Simulation summary

amorphous indium gallium oxide with an atomic In:Ga ratio of 2:1, In atom (bonded to 7 O; 3.80 Å from the defect) at an O vacancy holding one H (charge -1; as H on metal; the missing O was bonded to 1 In and 2 Ga; nearest metals Ga at 1.7 Å, Ga at 1.9 Å, In at 1.9 Å, In at 3.2 Å and In at 3.3 Å) | HSE06 on r²SCAN geometries (remark: such values missed their lab check, which had only other elements; a learned potential made the glass; it may ionize in a larger cell; metals trap two of the electrons, and in HSE06 such forms are almost never as stable as charge +1) | quadrupole coupling C_Q of ¹¹⁵In 161 MHz
amorphous indium zinc oxide with an atomic In:Zn ratio of 2:1, In atom (bonded to 4 O at 2.00 to 2.14 Å), defect-free, quenched sample 7 | LAK on r²SCAN geometries (remark: such values missed their lab check, which had only other elements; a learned potential made the glass) | quadrupole coupling C_Q of ¹¹⁵In -350 MHz
amorphous In-Ga-Zn oxide (In:Ga:Zn = 10:1:1), In atom (bonded to 5 O; 3.44 Å from the defect) at an O vacancy holding one H (charge +1; as H on metal; the missing O was bonded to 3 In and 1 Ga; nearest metals Ga at 1.8 Å, In at 2.2 Å, In at 2.5 Å, In at 2.8 Å and In at 3.6 Å) | r²SCAN (remark: such values missed their lab check, which had only other elements; a learned potential made the glass; the structure isn't a minimum in HSE06) | quadrupole coupling C_Q of ¹¹⁵In 171 MHz | field-gradient asymmetry η 0.64
a-In–Ga–Zn–O with cation ratio In:Ga:Zn = 3:1:1, In atom (bonded to 6 O; 3.69 Å from the defect) at interstitial H (charge -1; as a hydroxyl; nearest metals In at 2.4 Å, In at 2.7 Å, In at 2.7 Å, In at 3.0 Å and Ga at 3.2 Å) | r²SCAN (remark: such values missed their lab check, which had only other elements; a learned potential made the glass; the structure isn't a minimum in HSE06; it may ionize in a larger cell; metals trap two of the electrons, and in HSE06 such forms are almost never as stable as charge +1) | quadrupole coupling C_Q of ¹¹⁵In 280 MHz | field-gradient asymmetry η 0.55